Relaxed structures from a DFT study of Pt at the Σ5 (210)[001] symmetric tilt grain boundary in bcc Mo

They can include metastable forms and reference structures, such as a clean host or a free molecule. Learned potentials proposed many of the starting structures, and made any amorphous part.

A periodic cell (Mo145Pt), relaxed in r2SCAN with the first 21 atoms held:
146
Lattice="12.6031 0 0 0 7.0453 0 0 0 26.1918" pbc="T T T"
Mo 9.452 1.679 0
Mo 4.401 1.765 0.131
Mo 6.965 1.769 0.29
Mo 2.405 4.184 1.033
Mo 5.536 4.225 1.046
Mo 8.645 4.182 1.039
Mo 11.814 4.15 1.012
Mo 0.781 6.439 1.406
Mo 10.29 6.401 1.434
Mo 7.126 6.347 1.508
Mo 3.927 6.376 1.476
Mo 11.779 6.347 24.684
Mo 2.375 6.376 24.716
Mo 5.52 6.439 24.786
Mo 8.614 6.401 24.758
Mo 0.765 4.225 25.146
Mo 3.897 4.184 25.158
Mo 7.091 4.15 25.18
Mo 10.26 4.182 25.152
Mo 11.94 1.769 25.902
Mo 1.901 1.765 26.061
Mo 11.819 1.421 2.278
Mo 2.428 1.409 2.368
Mo 5.532 1.39 2.485
Mo 8.662 1.396 2.455
Mo 0.812 3.528 3.03
Mo 10.241 3.53 3.045
Mo 3.976 3.537 3.069
Mo 7.096 3.532 3.092
Mo 2.38 5.666 3.698
Mo 5.532 5.659 3.743
Mo 8.683 5.658 3.727
Mo 11.835 5.669 3.665
Mo 0.8 0.696 4.404
Mo 3.948 0.701 4.449
Mo 10.265 0.696 4.429
Mo 7.106 0.7 4.465
Mo 2.375 2.836 5.134
Mo 11.828 2.834 5.113
Mo 5.529 2.84 5.195
Mo 8.678 2.836 5.177
Mo 0.801 4.94 5.815
Mo 3.952 4.946 5.843
Mo 10.255 4.939 5.827
Mo 7.106 4.952 5.865
Mo 2.375 0.006 6.532
Mo 11.827 0.006 6.514
Mo 5.527 0.008 6.584
Mo 8.683 0.006 6.572
Mo 0.797 2.108 7.228
Mo 3.946 2.115 7.264
Mo 7.102 2.121 7.279
Mo 10.255 2.112 7.253
Mo 2.374 4.216 7.92
Mo 11.827 4.216 7.908
Mo 5.524 4.215 7.969
Mo 8.682 4.213 7.958
Mo 0.797 6.357 8.633
Mo 3.958 6.36 8.668
Mo 7.101 6.369 8.688
Mo 10.245 6.359 8.657
Mo 2.378 1.391 9.38
Mo 8.665 1.385 9.444
Mo 11.82 1.391 9.37
Mo 5.535 1.383 9.455
Mo 0.791 3.519 10.006
Mo 3.923 3.523 10.041
Mo 10.27 3.519 10.03
Mo 7.1 3.547 10.052
Mo 2.364 5.662 10.635
Mo 11.828 5.666 10.63
Mo 5.484 5.631 10.736
Mo 8.724 5.638 10.714
Mo 0.798 0.704 11.587
Mo 10.134 0.668 11.645
Mo 4.063 0.662 11.658
Mo 11.831 2.84 12.046
Mo 2.351 2.851 12.05
Pt 7.086 0.557 12.091
Mo 5.491 2.945 12.066
Mo 8.696 2.934 12.062
Mo 0.765 5.263 12.795
Mo 3.278 5.343 13.047
Mo 10.836 5.316 13.021
Mo 5.763 5.298 13.325
Mo 8.348 5.294 13.286
Mo 7.083 2.84 14.132
Mo 0.787 2.884 14.103
Mo 3.975 2.864 14.124
Mo 10.196 2.858 14.123
Mo 2.325 0.628 14.526
Mo 11.837 0.62 14.517
Mo 5.487 0.676 14.604
Mo 8.675 0.667 14.598
Mo 0.781 5.623 15.355
Mo 3.964 5.647 15.521
Mo 10.191 5.642 15.5
Mo 7.081 5.656 15.584
Mo 2.366 3.519 16.127
Mo 11.794 3.517 16.122
Mo 5.519 3.511 16.172
Mo 8.635 3.509 16.166
Mo 0.775 1.375 16.752
Mo 3.92 1.391 16.817
Mo 7.076 1.393 16.84
Mo 10.234 1.387 16.807
Mo 2.348 6.353 17.512
Mo 11.81 6.352 17.503
Mo 5.499 6.348 17.562
Mo 8.657 6.348 17.555
Mo 0.779 4.214 18.201
Mo 10.23 4.214 18.243
Mo 3.927 4.216 18.259
Mo 7.077 4.208 18.295
Mo 2.351 2.113 18.915
Mo 8.651 2.104 18.946
Mo 11.802 2.11 18.908
Mo 5.498 2.104 18.953
Mo 0.777 0.001 19.602
Mo 10.226 0 19.636
Mo 3.924 0.002 19.654
Mo 7.073 7.044 19.685
Mo 2.351 4.943 20.342
Mo 11.804 4.941 20.328
Mo 5.5 4.933 20.379
Mo 8.652 4.934 20.369
Mo 0.773 2.836 20.993
Mo 3.921 2.833 21.05
Mo 10.224 2.832 21.023
Mo 7.071 2.83 21.083
Mo 2.353 0.698 21.741
Mo 11.801 0.695 21.725
Mo 5.499 0.693 21.787
Mo 8.639 0.69 21.77
Mo 0.775 5.656 22.447
Mo 3.923 5.664 22.491
Mo 7.071 5.667 22.53
Mo 10.224 5.656 22.47
Mo 2.329 3.537 23.12
Mo 11.815 3.529 23.101
Mo 5.49 3.526 23.163
Mo 8.665 3.527 23.15
Mo 0.769 1.387 23.709
Mo 10.242 1.395 23.74
Mo 3.871 1.408 23.821
Mo 7.081 1.421 23.918

A periodic cell (Mo145Pt), relaxed in r2SCAN with the first 21 atoms held:
146
Lattice="12.6031 0 0 0 7.0453 0 0 0 26.1918" pbc="T T T"
Mo 9.452 1.679 0
Mo 4.401 1.765 0.131
Mo 6.965 1.769 0.29
Mo 2.405 4.184 1.033
Mo 5.536 4.225 1.046
Mo 8.645 4.182 1.039
Mo 11.814 4.15 1.012
Mo 0.781 6.439 1.406
Mo 10.29 6.401 1.434
Mo 7.126 6.347 1.508
Mo 3.927 6.376 1.476
Mo 11.779 6.347 24.684
Mo 2.375 6.376 24.716
Mo 5.52 6.439 24.786
Mo 8.614 6.401 24.758
Mo 0.765 4.225 25.146
Mo 3.897 4.184 25.158
Mo 7.091 4.15 25.18
Mo 10.26 4.182 25.152
Mo 11.94 1.769 25.902
Mo 1.901 1.765 26.061
Mo 11.82 1.417 2.28
Mo 2.43 1.405 2.367
Mo 5.532 1.385 2.484
Mo 8.662 1.39 2.451
Mo 0.812 3.518 3.027
Mo 10.242 3.518 3.041
Mo 3.975 3.531 3.071
Mo 7.095 3.524 3.089
Mo 8.684 5.648 3.724
Mo 2.378 5.659 3.701
Mo 5.529 5.652 3.74
Mo 11.836 5.657 3.662
Mo 0.8 0.685 4.407
Mo 3.948 0.689 4.449
Mo 10.267 0.681 4.424
Mo 7.104 0.688 4.465
Mo 2.373 2.822 5.14
Mo 11.83 2.825 5.126
Mo 5.526 2.833 5.195
Mo 8.681 2.821 5.169
Mo 0.801 4.919 5.812
Mo 10.256 4.919 5.821
Mo 3.951 4.932 5.851
Mo 7.101 4.933 5.863
Mo 2.386 7.038 6.528
Mo 8.669 7.035 6.546
Mo 11.831 7.029 6.511
Mo 5.524 7.034 6.585
Mo 0.794 2.089 7.24
Mo 3.946 2.1 7.274
Mo 7.099 2.099 7.282
Mo 10.258 2.086 7.25
Mo 2.377 4.198 7.931
Mo 8.677 4.198 7.947
Mo 11.828 4.195 7.939
Mo 5.526 4.21 7.992
Mo 0.843 6.346 8.59
Mo 10.203 6.347 8.6
Mo 3.954 6.339 8.685
Mo 7.094 6.34 8.694
Mo 11.825 1.298 9.41
Mo 2.382 1.355 9.38
Mo 5.522 1.359 9.432
Mo 8.663 1.354 9.391
Mo 0.792 3.435 10.003
Mo 10.253 3.433 10.011
Mo 3.929 3.517 10.051
Mo 7.111 3.518 10.059
Pt 11.825 5.629 10.571
Mo 2.278 5.633 10.662
Mo 8.777 5.631 10.681
Mo 5.522 5.614 10.833
Mo 3.968 0.631 11.655
Mo 7.075 0.623 11.666
Mo 0.826 0.722 11.749
Mo 10.217 0.709 11.759
Mo 2.332 2.877 12.046
Mo 11.822 2.878 12.047
Mo 5.514 2.892 12.075
Mo 8.702 2.867 12.051
Mo 0.556 5.337 12.906
Mo 10.541 5.322 12.946
Mo 3.015 5.369 13.141
Mo 8.078 5.341 13.166
Mo 5.538 5.276 13.396
Mo 3.954 2.866 14.129
Mo 7.066 2.852 14.134
Mo 10.201 2.944 14.12
Mo 0.811 2.962 14.11
Mo 2.309 0.682 14.508
Mo 8.697 0.682 14.523
Mo 11.811 0.663 14.495
Mo 5.5 0.71 14.606
Mo 0.811 5.664 15.42
Mo 10.183 5.664 15.445
Mo 3.944 5.675 15.562
Mo 7.067 5.675 15.568
Mo 2.376 3.536 16.147
Mo 11.801 3.553 16.129
Mo 5.504 3.533 16.183
Mo 8.626 3.53 16.158
Mo 0.772 1.412 16.761
Mo 3.926 1.41 16.82
Mo 7.075 1.407 16.83
Mo 10.226 1.407 16.777
Mo 2.345 6.377 17.524
Mo 8.654 6.372 17.538
Mo 11.801 6.38 17.506
Mo 5.502 6.365 17.563
Mo 0.776 4.237 18.217
Mo 10.224 4.236 18.229
Mo 3.928 4.232 18.276
Mo 7.076 4.228 18.29
Mo 2.348 2.128 18.923
Mo 8.649 2.124 18.936
Mo 11.797 2.131 18.906
Mo 5.5 2.119 18.957
Mo 0.77 0.019 19.608
Mo 10.222 0.017 19.622
Mo 3.923 0.017 19.662
Mo 7.077 0.016 19.68
Mo 2.348 4.957 20.349
Mo 11.799 4.957 20.329
Mo 5.501 4.948 20.381
Mo 8.651 4.951 20.363
Mo 0.769 2.848 20.997
Mo 10.221 2.846 21.016
Mo 3.921 2.845 21.056
Mo 7.072 2.842 21.081
Mo 2.352 0.707 21.746
Mo 11.797 0.707 21.724
Mo 5.5 0.704 21.788
Mo 8.639 0.703 21.766
Mo 0.771 5.665 22.449
Mo 3.924 5.672 22.496
Mo 7.072 5.677 22.529
Mo 10.221 5.666 22.466
Mo 2.328 3.542 23.122
Mo 8.664 3.537 23.145
Mo 11.812 3.536 23.1
Mo 5.491 3.533 23.163
Mo 0.766 1.392 23.71
Mo 10.24 1.402 23.738
Mo 3.87 1.413 23.822
Mo 7.083 1.427 23.917

A periodic cell (Mo145Pt), relaxed in r2SCAN with the first 21 atoms held:
146
Lattice="12.6031 0 0 0 7.0453 0 0 0 26.1918" pbc="T T T"
Mo 9.452 1.679 0
Mo 4.401 1.765 0.131
Mo 6.965 1.769 0.29
Mo 2.405 4.184 1.033
Mo 5.536 4.225 1.046
Mo 8.645 4.182 1.039
Mo 11.814 4.15 1.012
Mo 0.781 6.439 1.406
Mo 10.29 6.401 1.434
Mo 7.126 6.347 1.508
Mo 3.927 6.376 1.476
Mo 11.779 6.347 24.684
Mo 2.375 6.376 24.716
Mo 5.52 6.439 24.786
Mo 8.614 6.401 24.758
Mo 0.765 4.225 25.146
Mo 3.897 4.184 25.158
Mo 7.091 4.15 25.18
Mo 10.26 4.182 25.152
Mo 11.94 1.769 25.902
Mo 1.901 1.765 26.061
Mo 11.825 1.424 2.278
Mo 2.429 1.414 2.374
Mo 8.664 1.398 2.45
Mo 5.53 1.393 2.483
Mo 0.816 3.536 3.038
Mo 10.248 3.532 3.041
Mo 3.974 3.542 3.075
Mo 7.094 3.531 3.084
Mo 2.379 5.674 3.707
Mo 5.527 5.662 3.741
Mo 8.688 5.66 3.714
Mo 11.842 5.676 3.669
Mo 0.807 0.705 4.414
Mo 10.273 0.698 4.418
Mo 3.944 0.705 4.452
Mo 7.106 0.7 4.456
Mo 11.837 2.842 5.118
Mo 2.377 2.846 5.157
Mo 5.524 2.847 5.189
Mo 8.684 2.841 5.158
Mo 0.809 4.948 5.829
Mo 10.265 4.948 5.817
Mo 7.103 4.952 5.848
Mo 3.947 4.954 5.857
Mo 8.687 0.01 6.54
Mo 11.844 0.016 6.522
Mo 2.374 0.01 6.561
Mo 5.517 0.015 6.573
Mo 10.263 2.119 7.237
Mo 0.805 2.123 7.253
Mo 3.945 2.122 7.277
Mo 7.103 2.119 7.261
Mo 8.686 4.226 7.914
Mo 11.839 4.229 7.919
Mo 2.377 4.238 7.981
Mo 5.526 4.229 7.966
Mo 10.261 6.371 8.631
Mo 0.821 6.364 8.668
Mo 3.933 6.362 8.701
Mo 7.096 6.369 8.656
Mo 2.375 1.382 9.401
Mo 5.515 1.399 9.409
Mo 8.679 1.409 9.363
Mo 11.841 1.413 9.372
Mo 7.121 3.531 10.03
Mo 10.236 3.539 10.008
Mo 0.79 3.551 10.039
Mo 3.955 3.546 10.057
Mo 8.677 5.678 10.617
Mo 11.801 5.673 10.649
Mo 5.585 5.659 10.726
Mo 2.376 5.644 10.896
Mo 0.803 0.688 11.579
Mo 3.943 0.656 11.624
Mo 7.093 0.697 11.639
Mo 10.26 0.719 11.61
Mo 2.372 2.798 12.027
Mo 5.557 2.899 12.066
Mo 8.677 2.851 12.052
Mo 11.785 2.915 12.06
Mo 10.05 5.321 12.837
Mo 7.497 5.307 12.961
Mo 12.562 5.417 13.048
Mo 4.964 5.336 13.165
Pt 2.429 4.993 13.58
Mo 0.794 2.811 14.114
Mo 3.92 2.76 14.127
Mo 7.051 2.885 14.135
Mo 10.238 2.909 14.115
Mo 8.67 0.62 14.505
Mo 11.753 0.634 14.491
Mo 5.556 0.651 14.541
Mo 2.345 0.653 14.583
Mo 10.245 5.618 15.384
Mo 0.747 5.643 15.539
Mo 7.016 5.629 15.456
Mo 3.954 5.649 15.588
Mo 8.638 3.514 16.142
Mo 11.811 3.503 16.137
Mo 2.352 3.497 16.17
Mo 5.475 3.499 16.171
Mo 0.777 1.375 16.784
Mo 3.92 1.376 16.817
Mo 7.076 1.376 16.802
Mo 10.216 1.374 16.765
Mo 2.35 6.339 17.541
Mo 8.649 6.345 17.514
Mo 11.78 6.353 17.52
Mo 5.521 6.35 17.563
Mo 0.77 4.2 18.24
Mo 7.076 4.207 18.25
Mo 10.217 4.21 18.215
Mo 3.927 4.199 18.274
Mo 2.349 2.099 18.935
Mo 8.644 2.103 18.927
Mo 11.79 2.104 18.915
Mo 5.504 2.102 18.952
Mo 0.768 7.041 19.625
Mo 10.21 7.039 19.611
Mo 3.932 7.04 19.66
Mo 7.075 7.039 19.654
Mo 11.793 4.938 20.334
Mo 2.351 4.934 20.354
Mo 5.506 4.931 20.377
Mo 8.646 4.932 20.354
Mo 0.767 2.83 21.008
Mo 10.216 2.829 21.009
Mo 3.924 2.826 21.057
Mo 7.072 2.826 21.063
Mo 11.793 0.69 21.729
Mo 2.354 0.69 21.75
Mo 5.503 0.691 21.785
Mo 8.637 0.69 21.758
Mo 0.771 5.65 22.454
Mo 3.926 5.659 22.494
Mo 7.072 5.666 22.514
Mo 10.218 5.653 22.459
Mo 2.329 3.529 23.128
Mo 8.664 3.528 23.143
Mo 11.811 3.524 23.104
Mo 5.493 3.524 23.162
Mo 0.768 1.384 23.71
Mo 10.238 1.393 23.736
Mo 3.874 1.403 23.823
Mo 7.083 1.42 23.91

A periodic cell (Mo145Pt), relaxed in r2SCAN with the first 21 atoms held:
146
Lattice="12.6031 0 0 0 7.0453 0 0 0 26.1918" pbc="T T T"
Mo 9.452 1.679 0
Mo 4.401 1.765 0.131
Mo 6.965 1.769 0.29
Mo 2.405 4.184 1.033
Mo 5.536 4.225 1.046
Mo 8.645 4.182 1.039
Mo 11.814 4.15 1.012
Mo 0.781 6.439 1.406
Mo 10.29 6.401 1.434
Mo 7.126 6.347 1.508
Mo 3.927 6.376 1.476
Mo 11.779 6.347 24.684
Mo 2.375 6.376 24.716
Mo 5.52 6.439 24.786
Mo 8.614 6.401 24.758
Mo 0.765 4.225 25.146
Mo 3.897 4.184 25.158
Mo 7.091 4.15 25.18
Mo 10.26 4.182 25.152
Mo 11.94 1.769 25.902
Mo 1.901 1.765 26.061
Mo 11.819 1.42 2.278
Mo 2.43 1.407 2.368
Mo 8.663 1.39 2.45
Mo 5.533 1.387 2.484
Mo 0.813 3.523 3.027
Mo 10.243 3.525 3.043
Mo 3.977 3.533 3.071
Mo 7.096 3.526 3.089
Mo 2.381 5.663 3.7
Mo 5.533 5.654 3.74
Mo 8.684 5.652 3.727
Mo 11.837 5.664 3.661
Mo 0.805 0.69 4.404
Mo 3.95 0.692 4.447
Mo 10.269 0.687 4.424
Mo 7.108 0.693 4.469
Mo 2.38 2.827 5.135
Mo 11.833 2.827 5.11
Mo 5.53 2.834 5.195
Mo 8.683 2.828 5.171
Mo 0.805 4.932 5.812
Mo 3.957 4.939 5.849
Mo 10.256 4.931 5.825
Mo 7.108 4.939 5.863
Mo 2.381 0.002 6.549
Mo 11.831 7.04 6.507
Mo 5.531 7.042 6.581
Mo 8.684 7.041 6.566
Mo 0.808 2.098 7.235
Mo 10.258 2.101 7.25
Mo 3.95 2.102 7.267
Mo 7.105 2.108 7.285
Mo 2.381 4.202 7.918
Mo 11.825 4.208 7.888
Mo 5.543 4.216 7.967
Mo 8.685 4.207 7.96
Mo 10.248 6.347 8.647
Mo 0.806 6.352 8.638
Mo 7.108 6.348 8.691
Mo 3.96 6.359 8.682
Mo 2.378 1.384 9.433
Mo 5.529 1.373 9.421
Mo 8.678 1.378 9.408
Mo 11.831 1.383 9.353
Mo 0.773 3.525 9.967
Mo 3.967 3.522 9.995
Mo 10.275 3.502 10.03
Mo 7.105 3.514 10.075
Mo 2.365 5.602 10.635
Mo 11.829 5.629 10.611
Mo 8.737 5.624 10.743
Mo 5.503 5.603 10.781
Mo 0.753 0.597 11.639
Mo 10.223 0.67 11.63
Mo 7.058 0.607 11.691
Mo 3.975 0.564 11.757
Pt 2.359 2.804 12.013
Mo 11.87 2.808 12.042
Mo 5.469 2.836 12.065
Mo 8.702 2.87 12.067
Mo 0.77 5.264 12.814
Mo 10.832 5.303 13.005
Mo 3.293 5.343 13.07
Mo 5.751 5.27 13.344
Mo 8.324 5.287 13.271
Mo 7.072 2.834 14.131
Mo 10.203 2.872 14.13
Mo 0.739 2.867 14.152
Mo 3.979 2.857 14.163
Mo 11.837 0.637 14.512
Mo 2.317 0.663 14.506
Mo 5.463 0.716 14.591
Mo 8.677 0.693 14.58
Mo 0.78 5.632 15.367
Mo 3.956 5.659 15.53
Mo 10.187 5.657 15.484
Mo 7.077 5.674 15.574
Mo 2.359 3.528 16.124
Mo 11.782 3.529 16.133
Mo 5.52 3.527 16.188
Mo 8.63 3.526 16.169
Mo 0.767 1.384 16.769
Mo 3.918 1.397 16.816
Mo 7.072 1.402 16.834
Mo 10.219 1.393 16.798
Mo 2.339 6.364 17.509
Mo 8.652 6.359 17.547
Mo 11.804 6.362 17.502
Mo 5.497 6.361 17.561
Mo 0.774 4.221 18.207
Mo 10.223 4.223 18.24
Mo 3.922 4.222 18.261
Mo 7.071 4.218 18.294
Mo 2.346 2.119 18.917
Mo 8.645 2.114 18.947
Mo 11.796 2.118 18.912
Mo 5.495 2.113 18.958
Mo 0.772 0.005 19.607
Mo 10.222 0.006 19.634
Mo 3.92 0.007 19.654
Mo 7.069 0.006 19.681
Mo 2.348 4.949 20.343
Mo 11.799 4.948 20.33
Mo 5.497 4.941 20.38
Mo 8.648 4.941 20.366
Mo 0.769 2.84 20.994
Mo 10.22 2.837 21.023
Mo 3.918 2.838 21.051
Mo 7.067 2.835 21.082
Mo 2.35 0.701 21.742
Mo 11.797 0.699 21.726
Mo 5.497 0.698 21.788
Mo 8.636 0.695 21.769
Mo 0.772 5.658 22.448
Mo 3.921 5.667 22.492
Mo 7.068 5.671 22.53
Mo 10.221 5.66 22.471
Mo 2.328 3.538 23.121
Mo 8.663 3.531 23.148
Mo 11.812 3.531 23.101
Mo 5.489 3.529 23.163
Mo 0.767 1.388 23.709
Mo 10.24 1.399 23.74
Mo 3.869 1.409 23.82
Mo 7.079 1.423 23.918

A periodic cell (Mo145Pt), relaxed in r2SCAN with the first 21 atoms held:
146
Lattice="12.6031 0 0 0 7.0453 0 0 0 26.1918" pbc="T T T"
Mo 9.452 1.679 0
Mo 4.401 1.765 0.131
Mo 6.965 1.769 0.29
Mo 2.405 4.184 1.033
Mo 5.536 4.225 1.046
Mo 8.645 4.182 1.039
Mo 11.814 4.15 1.012
Mo 0.781 6.439 1.406
Mo 10.29 6.401 1.434
Mo 7.126 6.347 1.508
Mo 3.927 6.376 1.476
Mo 11.779 6.347 24.684
Mo 2.375 6.376 24.716
Mo 5.52 6.439 24.786
Mo 8.614 6.401 24.758
Mo 0.765 4.225 25.146
Mo 3.897 4.184 25.158
Mo 7.091 4.15 25.18
Mo 10.26 4.182 25.152
Mo 11.94 1.769 25.902
Mo 1.901 1.765 26.061
Mo 11.82 1.42 2.276
Mo 2.429 1.408 2.369
Mo 5.533 1.384 2.481
Mo 8.663 1.393 2.453
Mo 0.814 3.525 3.029
Mo 10.243 3.525 3.043
Mo 3.977 3.533 3.069
Mo 7.096 3.525 3.089
Mo 2.38 5.663 3.697
Mo 5.53 5.653 3.743
Mo 8.683 5.652 3.721
Mo 11.837 5.666 3.665
Mo 0.802 0.691 4.405
Mo 3.948 0.694 4.449
Mo 10.269 0.686 4.423
Mo 7.108 0.693 4.468
Mo 2.377 2.829 5.139
Mo 11.832 2.826 5.111
Mo 5.528 2.835 5.193
Mo 8.682 2.828 5.17
Mo 0.806 4.933 5.814
Mo 3.955 4.939 5.846
Mo 10.257 4.932 5.825
Mo 7.105 4.94 5.86
Mo 11.833 0.001 6.528
Mo 2.379 7.042 6.535
Mo 5.527 7.044 6.584
Mo 8.683 7.039 6.558
Mo 0.798 2.099 7.238
Mo 10.259 2.097 7.247
Mo 3.95 2.107 7.269
Mo 7.104 2.108 7.282
Mo 2.386 4.213 7.915
Mo 8.672 4.212 7.936
Mo 11.831 4.2 7.897
Mo 5.53 4.21 7.984
Mo 0.8 6.355 8.642
Mo 3.961 6.35 8.671
Mo 7.099 6.351 8.684
Mo 10.255 6.356 8.656
Mo 2.375 1.382 9.377
Mo 5.528 1.374 9.434
Mo 8.679 1.377 9.393
Mo 11.828 1.386 9.42
Mo 0.809 3.524 9.968
Mo 10.239 3.52 9.974
Mo 3.935 3.509 10.056
Mo 7.11 3.512 10.069
Mo 2.359 5.62 10.645
Mo 11.827 5.607 10.614
Mo 8.71 5.612 10.689
Mo 5.52 5.613 10.817
Mo 0.866 0.603 11.673
Mo 3.97 0.641 11.668
Mo 7.094 0.62 11.683
Mo 10.207 0.578 11.713
Mo 2.304 2.841 12.049
Pt 11.819 2.788 12.01
Mo 8.739 2.821 12.052
Mo 5.514 2.888 12.081
Mo 0.579 5.295 12.861
Mo 10.609 5.288 12.954
Mo 3.067 5.351 13.115
Mo 8.126 5.304 13.185
Mo 5.577 5.276 13.381
Mo 7.074 2.84 14.133
Mo 0.832 2.879 14.149
Mo 3.952 2.863 14.129
Mo 10.18 2.86 14.161
Mo 11.816 0.643 14.484
Mo 2.31 0.677 14.539
Mo 5.492 0.713 14.604
Mo 8.693 0.685 14.563
Mo 0.804 5.642 15.405
Mo 10.174 5.646 15.46
Mo 3.939 5.671 15.543
Mo 7.072 5.672 15.56
Mo 2.373 3.533 16.149
Mo 11.797 3.536 16.112
Mo 5.505 3.532 16.183
Mo 8.622 3.525 16.169
Mo 0.771 1.396 16.774
Mo 3.926 1.402 16.819
Mo 7.072 1.401 16.832
Mo 10.225 1.394 16.794
Mo 2.338 6.368 17.521
Mo 8.654 6.362 17.541
Mo 11.801 6.366 17.491
Mo 5.499 6.362 17.56
Mo 0.771 4.224 18.215
Mo 10.225 4.222 18.233
Mo 3.925 4.225 18.27
Mo 7.075 4.221 18.288
Mo 2.348 2.121 18.924
Mo 8.646 2.115 18.942
Mo 11.797 2.12 18.906
Mo 5.498 2.116 18.96
Mo 0.77 0.009 19.61
Mo 10.22 0.007 19.627
Mo 3.921 0.01 19.659
Mo 7.074 0.008 19.68
Mo 2.347 4.951 20.348
Mo 11.799 4.952 20.327
Mo 5.5 4.943 20.379
Mo 8.649 4.944 20.366
Mo 0.769 2.842 20.998
Mo 10.22 2.839 21.019
Mo 3.92 2.839 21.054
Mo 7.071 2.837 21.081
Mo 2.351 0.702 21.746
Mo 11.797 0.702 21.725
Mo 5.498 0.699 21.788
Mo 8.638 0.698 21.767
Mo 0.771 5.66 22.449
Mo 3.923 5.668 22.496
Mo 7.071 5.673 22.53
Mo 10.221 5.662 22.468
Mo 2.327 3.538 23.122
Mo 8.664 3.532 23.147
Mo 11.812 3.533 23.1
Mo 5.49 3.53 23.162
Mo 0.766 1.39 23.71
Mo 10.24 1.399 23.739
Mo 3.87 1.41 23.821
Mo 7.081 1.425 23.916

A slab (Mo145Pt), relaxed in r2SCAN with the first 21 atoms held:
146
Lattice="12.6031 0 0 0 7.0453 0 0 0 38.36" pbc="T T F"
Mo 2.376 6.385 17.696
Mo 5.518 6.445 17.735
Mo 8.611 6.407 17.716
Mo 11.773 6.369 17.674
Mo 0.765 4.234 18.107
Mo 3.894 4.19 18.112
Mo 7.087 4.167 18.13
Mo 10.257 4.192 18.113
Mo 11.947 1.785 18.876
Mo 1.913 1.766 19.008
Mo 9.458 1.677 19.153
Mo 4.397 1.759 19.28
Mo 6.964 1.787 19.431
Mo 2.398 4.194 20.187
Mo 5.528 4.236 20.19
Mo 8.638 4.195 20.188
Mo 11.805 4.174 20.171
Mo 0.776 6.447 20.563
Mo 3.915 6.391 20.597
Mo 7.118 6.372 20.633
Mo 10.282 6.41 20.575
Mo 8.631 4.848 6.517
Mo 7.099 2.84 7.117
Mo 10.174 2.846 7.114
Mo 0.747 2.716 7.159
Mo 3.937 2.712 7.164
Mo 2.341 0.802 7.708
Mo 5.483 0.762 7.742
Mo 8.641 0.83 7.697
Mo 11.799 0.764 7.726
Mo 7.087 5.629 8.332
Mo 10.191 5.636 8.326
Mo 0.745 5.736 8.409
Mo 3.935 5.731 8.418
Mo 2.342 3.545 9.034
Mo 11.799 3.56 9.046
Mo 8.64 3.532 9.124
Mo 5.484 3.557 9.063
Mo 0.774 1.421 9.799
Mo 3.911 1.418 9.812
Mo 7.054 1.408 9.791
Mo 10.226 1.411 9.779
Mo 2.343 6.347 10.447
Mo 5.482 6.347 10.493
Mo 8.639 6.349 10.464
Mo 11.802 6.35 10.473
Mo 0.77 4.237 11.174
Mo 3.913 4.235 11.192
Mo 7.058 4.242 11.207
Mo 10.222 4.246 11.189
Mo 2.345 2.125 11.898
Mo 5.494 2.133 11.907
Mo 8.638 2.122 11.913
Mo 11.789 2.134 11.888
Mo 0.767 0.013 12.583
Mo 3.925 0.014 12.604
Mo 7.063 0.02 12.627
Mo 10.21 0.018 12.597
Mo 2.345 4.967 13.298
Mo 5.495 4.955 13.328
Mo 8.637 4.961 13.31
Mo 11.791 4.962 13.298
Mo 0.765 2.856 13.964
Mo 3.92 2.851 14.002
Mo 7.066 2.852 14.026
Mo 10.214 2.855 13.983
Mo 2.35 0.713 14.718
Mo 5.496 0.712 14.735
Mo 8.632 0.708 14.724
Mo 11.791 0.713 14.694
Mo 0.768 5.674 15.416
Mo 3.923 5.681 15.441
Mo 10.214 5.676 15.433
Mo 7.065 5.686 15.474
Mo 5.486 3.544 16.111
Mo 8.657 3.549 16.095
Mo 11.807 3.548 16.068
Mo 2.324 3.556 16.082
Mo 0.763 1.405 16.671
Mo 10.237 1.412 16.703
Mo 3.874 1.42 16.772
Mo 7.081 1.434 16.867
Mo 11.808 1.435 21.445
Mo 2.417 1.423 21.525
Mo 5.528 1.409 21.633
Mo 8.655 1.415 21.606
Mo 0.802 3.541 22.181
Mo 7.088 3.55 22.226
Mo 10.234 3.549 22.193
Mo 3.968 3.554 22.209
Mo 11.828 5.686 22.836
Mo 2.368 5.682 22.86
Mo 5.522 5.678 22.89
Mo 8.679 5.679 22.879
Mo 0.795 0.71 23.561
Mo 3.939 0.712 23.582
Mo 7.102 0.715 23.605
Mo 10.262 0.71 23.568
Mo 2.37 2.857 24.298
Mo 5.523 2.863 24.342
Mo 8.678 2.859 24.327
Mo 11.828 2.855 24.28
Mo 0.795 4.949 24.962
Mo 3.942 4.96 24.985
Mo 7.101 4.96 24.995
Mo 10.257 4.956 24.974
Mo 2.366 0.032 25.695
Mo 5.522 0.029 25.724
Mo 8.682 0.028 25.717
Mo 11.829 0.032 25.681
Mo 0.796 2.131 26.386
Mo 3.942 2.127 26.399
Mo 7.101 2.138 26.425
Mo 10.257 2.127 26.392
Mo 2.37 4.256 27.103
Mo 5.529 4.261 27.129
Mo 8.673 4.259 27.123
Mo 11.827 4.255 27.096
Mo 0.796 6.342 27.791
Mo 3.932 6.352 27.807
Mo 7.101 6.355 27.817
Mo 10.266 6.351 27.799
Mo 2.37 1.416 28.538
Mo 5.532 1.43 28.542
Mo 8.669 1.429 28.537
Mo 11.827 1.415 28.533
Mo 0.798 3.535 29.196
Mo 3.946 3.525 29.197
Mo 10.253 3.524 29.192
Mo 7.099 3.54 29.252
Mo 5.469 5.736 29.926
Mo 8.73 5.734 29.921
Mo 2.371 5.657 29.991
Mo 11.827 5.656 29.987
Mo 7.1 0.681 30.646
Mo 0.797 0.777 30.577
Mo 3.927 0.766 30.607
Mo 10.271 0.765 30.602
Mo 5.473 2.811 31.209
Mo 8.727 2.809 31.207
Mo 2.368 2.901 31.281
Mo 11.829 2.898 31.278
Mo 4.025 4.853 31.834
Pt 7.102 4.885 31.835
Mo 10.173 4.853 31.83
Mo 0.795 4.812 31.86
